DFT results

| crystal | system | functional | remark | result |
|---|---|---|---|---|
| a-AlN | reaction Al-N + H2S → Al-SH + H-N of one molecule with one Al-N bond, at one 1.84 Å bond picked for a low transition state, with the attacked Al bonded to 4 N, and the leaving N to 4 Al at angles of 87°, 119° and 125° to the bond, in the product | r2SCAN+rVV10 | a learned potential made the glass; other bonds change too; the attacked bond doesn't fully break | net charge on the attacked Al by Bader partitioning 2.40 e; Bader charge on the leaving N atom -2.01 e; Bader charge on the S atom of the molecule -0.90 e; AIM charge on the hydrogen atom being transferred 0.35 e |
| a-LaAlO<sub>3</sub> | reaction Al-O + H2 → Al-H + H-O of one molecule with one Al-O bond, TS, typical Al–O bond of 1.78 Å, attacked Al: 4 O, leaving O: 2 Al, 1 La at 114°, 122° to the bond | r2SCAN+rVV10 | a learned potential made the glass; other bonds change too | net charge on the attacked Al by Bader partitioning 2.46 e; Bader charge on the leaving O atom -1.49 e; Bader effective charge of the attacking H atom from the molecule -0.30 e; AIM charge on the hydrogen atom being transferred 0.18 e |
| a-Al<sub>2</sub>SiO<sub>5</sub> | reaction Al-O + NH3 → Al-NH2 + H-O of one molecule with one Al-O bond, after reaction at a single typical 1.8 Å bond, target Al originally 4-fold coordinated by O, leaving O 3-fold by Al at 123° and 127° to the bond | r2SCAN+rVV10 | a learned potential made the glass; other bonds change too; the attacked bond doesn't fully break | net charge on the attacked Al by Bader partitioning 2.51 e; Bader charge on the leaving O atom -1.57 e; Bader charge on the N atom of the molecule -1.70 e; AIM charge on the hydrogen atom being transferred 0.66 e |
| amorphous Al3O3N | reaction Al-O + H2 → Al-H + H-O of one molecule with one Al-O bond, at one 1.9 Å bond picked for a low transition state, with the attacked Al bonded to 5 O, and the leaving O to 3 Al at angles of 122° and 145° to the bond, before the molecule comes | r2SCAN+rVV10 | a learned potential made the glass | net charge on the attacked Al by Bader partitioning 2.51 e; Bader charge on the leaving O atom -1.67 e |